Calculated properties

Sn3S5Se (space group P3m1) / PBE+D3(BJ) / density: 4.773 g/cm³ / mean distance to the nearest neighbour: 2.602 Å / lattice constant a: 3.696 Å / mean distance from the Sn site to its 6 nearest neighbours: 2.607 Å
W4Se7S, sheet / r2SCAN (remark: doubtful) / electron affinity: 3.65 eV
orthorhombic strontium stannate (space group Pnma, orthorhombic) / PBEsol / formation energy: -2.33 eV per atom
cubic CsRbSnI6 (space group F-43m, cubic) / PBE / formation energy: -1.08 eV per atom